- Sb(BF₄)F₄ [Cmcm], scheme: MBD-FI, parts: molecules: HSE06+TS (on r2SCAN+rVV10's structures) crystal lattice energy calculated with HSE06+vdW(TS) 41.4 kJ mol⁻¹